First-principles data

F<sub>6</sub>In<sub>2</sub>Pd (Fm-3m)
functional: SevenNet-l3i5 (machine-learned potential)
remark: without LO-TO splitting
top zone-centre optical mode: 506 cm^-1

NbTi5C6 (P-3m1)
functional: PET-OMat-S (machine-learned potential)
remark: without LO-TO splitting
top zone-centre optical mode: 699 cm^-1

GaNbNi<sub>4</sub> (C2/m)
functional: HSE06
remark: doubtful: it relaxed to a cell whose proportions differ from the given one's by over 8%; without LO-TO splitting
top zone-centre optical mode: 275 cm^-1

Sn2Ge2S3Se (Cm), -2% biaxial strain in the (001) plane
functional: PBEsol
remark: without LO-TO splitting
top zone-centre optical mode: 230 cm^-1

MgSnN2 (I-42d)
functional: PET-OMAD-S (machine-learned potential)
remark: without LO-TO splitting
top zone-centre optical mode: 631 cm^-1

Au<sub>2</sub>BaMgSn (I-4m2)
functional: HISS
remark: without LO-TO splitting
top zone-centre optical mode: 197 cm^-1

As<sub>4</sub>BeCdSn<sub>2</sub> (I-4)
functional: PET-OMAD-S (machine-learned potential)
remark: without LO-TO splitting
top zone-centre optical mode: 490 cm^-1

ordered TiPtGe<sub>0.5</sub>Si<sub>0.5</sub> (R3m)
functional: LDA
remark: without LO-TO splitting
top zone-centre optical mode: 331 cm^-1

ordered SrHf<sub>0.5</sub>Zr<sub>0.5</sub>O<sub>3</sub> (Pm)
functional: r2SCAN
remark: without LO-TO splitting
top zone-centre optical mode: 770 cm^-1

Cu<sub>2</sub>Pt<sub>3</sub> (R-3m), pressurized to 4 GPa
functional: PBEsol
remark: without LO-TO splitting
top zone-centre optical mode: 256 cm^-1

Au<sub>3</sub>Cu (I4/mmm)
functional: PBEsol
remark: without LO-TO splitting
top zone-centre optical mode: 165 cm^-1

Hf4RhZn (P4/mmm)
functional: PBEsol
remark: without LO-TO splitting
top zone-centre optical mode: 174 cm^-1

ordered K<sub>0.5</sub>Na<sub>0.5</sub>CuBr<sub>2</sub> (I222)
functional: r2SCAN
remark: without LO-TO splitting
top zone-centre optical mode: 297 cm^-1

InIrPdSc (I-4m2)
functional: MACE-MPA-0 (machine-learned potential)
remark: without LO-TO splitting
top zone-centre optical mode: 210 cm^-1

NSSc<sub>2</sub> (R-3m)
functional: SevenNet-l3i5 (machine-learned potential)
remark: without LO-TO splitting
top zone-centre optical mode: 520 cm^-1

Se<sub>4</sub>SnZn<sub>2</sub> (I-4)
functional: PBEsol
remark: without LO-TO splitting
top zone-centre optical mode: 238 cm^-1